First-principles data

β-Si₃N₄ (space group P6₃/m), Vac(N), charge 0, spin 1/2, on the N site with 3 Si at a mean 1.73 Å, about Cs symmetry, nucleus: Si with 3 N at 1.75 to 1.77 Å, 2.99 Å from the atom with the most spin by DD-PBE0 on HSE06 geometries (remark: the isotropic part lacks core polarization) → A_iso(²⁹Si) -76.1 MHz, anisotropic ²⁹Si hyperfine constant b (A∥ = a + 2b) -9.73 MHz
diamond cubic Si (space group Fd-3m), interstitial Cd, charge +1, spin 1/2, about Td symmetry, nucleus: Si with 4 Si at 2.34 to 2.35 Å, 4.88 Å from the atom with the most spin, mean of 4 alike by DD-PBE0 on HSE06 geometries (remark: this charge is never the stable one; probably depends on the cell's size; the isotropic part lacks core polarization) → A_iso(²⁹Si) -63.0 MHz, anisotropic ²⁹Si hyperfine constant b (A∥ = a + 2b) -4.20 MHz
4H-SiC (space group P63mc), Cr on Si's site, 4H polytype, charge -2, spin 2, on the quasi-cubic site of Si, about C3v symmetry, nucleus: Si with 4 C at 1.83 to 1.91 Å, 3.07 Å from the atom with the most spin, mean of 3 alike by HSE06 (remark: the isotropic part lacks core polarization) → A_iso(²⁹Si) -5.75 MHz, anisotropic ²⁹Si hyperfine constant b (A∥ = a + 2b) -0.69 MHz